Calculated properties

Q: What does r2SCAN (CP2K, relaxed, arrangements: 3) give for the Si⁰–Si¹⁺–O diffusion pathway of H in the thick Si(001)/SiO2 interface model H (charge state +1, entry 29: Si–Si distance 2.36 Å, Si–O–Si angle 145°)?
A: The formation energy relative to the atom in crystalline Si and a host with the same charge is -1.14 eV.

Q: What does r2SCAN (CP2K, on a learned potential's structure, mesh ang: 28, transmission mesh ang: 130) give for Mo Σ11(332) with C_Mo at the tight GB site?
A: The specific resistance is 0.786 fΩ m².

Task: estimate the r2SCAN (VASP, on a learned potential's structure, cutoff ev: 450, mesh ang: 32, semicore: True) result for a Σ3(111) twin boundary in Mo with O occupying interstitial position 2.
Answer: segregation energy per defect -2.48 eV and boundary energy -0.22 J/m²

Task: estimate the CCSD(T) (PySCF, basis: cc-pV(T+d)Z) result for SiH2 insertion into H3Si-GeH3.
Answer: insertion barrier 17.26 kJ/mol

Task: estimate the r2SCAN (VASP, relaxed, k points: 3) result for an amorphous Ti0.50Si0.50 contact on Si (wide sample 7) with As in place of the Si atom at site 23 in the film (adjacent to 7 Ti and 2 Si).
Answer: segregation energy from the bulk -0.26 eV, shift of the electron barrier 0.002 eV and volume added by the dopant 3.22 Å³

Q: What does BEEF-vdW (VASP) give for O2 on Mo(110), with oxygen at 3/4 ML?
A: The O2 dissociation barrier is 0.00 eV, the O2 dissociative adsorption energy is -6.03 eV and the work function before O2 arrives is 6.41 eV.

Q: What does kinetic Monte Carlo on the mean of r2SCAN and BEEF-vdW give for oxygen on Ni(111), after 100 L of O2 at 250 K (remark: a bulk oxide is more stable)?
A: The oxygen coverage is 0.43 ML.

Q: What does r2SCAN (our DFT code, unrelaxed, k points: 2, spin: False, spin orbit: False) give for the Sb dopant occupying Si site 3 in plane 1 of an amorphous Co0.50Si0.50 contact to Si (4 Co and 2 Si nearest neighbors, sample 2)?
A: The segregation energy from the bulk is -1.01 eV and the shift of the electron barrier is -0.140 eV.